First-principles data

Ta2N in P-31m, interstitial Rh; DFT-r2SCAN; Rh Bader charge: -1.24 e; local magnetic moment on Rh: 0 μ_B; relaxation volume ΔV_rel: 16.2 Å^3; d_min(Rh-Ta): 2.41 angstrom; d_min(Rh-N): 2.60 angstrom